With r2SCAN+U, we obtain for Y$_{2}$NiCoO$_{6}$ (R$\bar{3}$) an electron DOS effective mass of 3.2 m_0, a CB effective density of states at 300 K of 1.4e+20 cm⁻³, an energy distance to the next-lowest conduction band with the same spin orientation of 0.67 eV, an energy distance to the bottom of the conduction band of opposite spin of 0.48 eV, a hole eff. mass of 0.77 m_0 and a hole DOS effective mass of 1.6 m_0.
With r2SCAN+U, we obtain for FrBa2Cr2F11 (I4/mmm) a cell volume per atom of 17.4 A^3/atom.
Calculations on CsMn$_{3}$O$_{6}$ (C2) with HSE06 hybrid DFT yield a max abs(m) in Mn atomic spheres of 3.35 μB.
Calculations on MnFe$_{2}$ (Cmcm) with r2SCAN meta-GGA yield a μ$_{0M}$ of 2.78 T and a spin polarization ratio at the Fermi level of -52 %.
With HSE06 hybrid DFT, we obtain for Rb2MnSc2S6 (C2/m) a theoretical band gap E$_{g}$ of 1.22 eV.
Calculations on CaCu$_{2}$GaGe (Imm2) with r2SCAN meta-GGA yield a formation energy of -0.34 eV atom⁻¹.
Calculations on Mg$_{2}$GaSn$_{3}$ (P4/mmm) with r2SCAN meta-GGA yield a bare plasma frequency ω$_{pl}$ of 9.00 eV, a Fermi velocity v$_{F}$ (rms) of 13.0 ×10⁵ m/s, a ρλ of 8.22 ×10⁻¹⁶ Ω m², a minimum plasma frequency of 8.86 eV, a largest principal plasma frequency of 9.26 eV and a best-axis ρλ of 8.11 ×10⁻¹⁶ Ω m².
With r2SCAN meta-GGA, we obtain for LaCeSi (I4/mmm) a real part of the dielectric function at 633 nm of 0.04 and an absorptive part ε$_{2}$ of the complex permittivity for 633 nm light of 19.
Calculations on Ca3MoN4 (Pnma) with r2SCAN + spin-orbit coupling yield a valence-band spin splitting Δ$_{v}$ of 0.00 meV, an α (VB spin splitting) of 0.00 eV Å, a spin-splitting energy ΔE (CB) of 0.00 meV and a k-linear conduction-band spin-splitting coefficient of 0.00 eV Å.
With r2SCAN+rVV10, we obtain for C$_{14}$H$_{32}$N$_{6}$ (P$\bar{1}$) a second-order elastic constant C$_{24}$ of 3.7 GPa, a second-order elastic constant C$_{25}$ of 1.9 GPa, a second-order elastic constant C$_{26}$ of 3.0 GPa, a second-order elastic constant C$_{34}$ of 6.5 GPa, a second-order elastic constant C$_{35}$ of 1.8 GPa and a second-order elastic constant C$_{36}$ of -2.1 GPa.
Calculations on Pd$_{14}$SnSb (P4/mmm) with r2SCAN meta-GGA yield a DOS at E$_{F}$ with SOC of 0.77 per eV per atom.
With r2SCAN shifted to the HSE06 gap + spin-orbit coupling, we obtain for PbB12H12 (P31c) a n(0) of 1.96, a high-frequency relative permittivity of 3.85, a real refractive index (589 nm) of 2.02, a long-wavelength Δn of 0.015, an optical anisotropy Δn (589 nm) of 0.017 and an Abbe no. of 22.